We ran r²SCAN on ScAsO₃ (R3m, rhombohedral) and found that its highest piezoelectric charge constant in shear is 28.0 pC/N and its k²_max (thickness-shear mode) is 16.0 %.